DFT results

Calculations on P substituting for Se (site 2 of 2) in Cd2Zn2SSe3 [Amm2] (1 in 12) with DFT (PBEsol) yield an energy of substitution of 1.9 eV.
Calculations on W substituting for Nb in Zr2NbSi2 [P4/mbm] (1 in 6) with DFT (r2SCAN) yield an energy of substitution of 0.7 eV.
Calculations on an arsenic atom occupying a tin lattice site (As_Sn) in stannite Cu2HgSnS4 (on 1 of 4 sublattice sites) with rMS-RPBEl (remark: doubtful: it includes the strain energy of another functional's geometry) yield an energy of substitution of 1.5 eV.
Calculations on a tin atom occupying an antimony lattice site (Sn_Sb) in PoSbI [C2/m] (on 1 of 12 sublattice sites) with r2SCAN+D3(BJ)+SOC (remark: doubtful: it includes the strain energy of another functional's geometry) yield an energy of substitution of -0.1 eV.